Computed values

At the rev-vdW-DF2 level, the decomposition step of surface-bound cyclic C(CHC)CH(O)CHCHCH to cyclic C(CHC)CH(O)CHCCH plus adsorbed H on Rh(100) (remark: not checked against measurements) shows a surface reaction energy ΔE, each adsorbate in its own cell of 0.51 eV.
At the DD-PBE0 on HSE06 geometries level, Mn on La's site in hexagonal La2O3 [P-3m1] (charge -1, spin 5/2, about C3v symmetry, nucleus: La with 7 O at 2.33 to 2.79 Å, 3.42 Å from the atom with the most spin, mean of 3 alike) shows a Voronoi atomic spin population ρ of 0.001 electrons.
At the HSE06 hybrid DFT level, an Al vacancy in the near-interface region of Si<sub>3</sub>N<sub>4</sub> on polar-face Al<sub>0.25</sub>Ga<sub>0.75</sub>N (interface 1 (Si<sub>3</sub>N<sub>4</sub> against metal-polar (0001) Al<sub>0.25</sub>Ga<sub>0.75</sub>N), 3.2 Å into Al<sub>0.25</sub>Ga<sub>0.75</sub>N, bonded to 4 N) (remark: one site in one model; the defect moves or rebonds away from this site; this method missed its lab check) shows an E<sub>t</sub> − E<sub>v</sub> (-1/-2), a-Si<sub>3</sub>N<sub>4</sub> of 1.04 eV and a separation between the amorphous Si<sub>3</sub>N<sub>4</sub> conduction-band edge and the -1/-2 trap level, E<sub>C</sub> − E<sub>t</sub> of 3.40 eV.
At the DFT (PBEsol) level, the band of the bend of OH bonded to two Al (mixed with the symmetric N-C stretch of CH3 bonded to N; rock of CH3 bonded to N; the higher in wavenumber of 2 such; one mode per cell) at the reacting site after the step O-H* + SiMe2(NMe2)2 → O-SiMe2(NMe2)* + HNMe2 on hydroxylated α-Al<sub>2</sub>O<sub>3</sub>(0001) with a bridging OH density of 15.3 nm⁻² (1.4 nm² supercell) (remark: such values missed their lab check in r2SCAN+rVV10; the product may have lower forms) shows a harmonic normal-mode frequency of 1024 cm-1.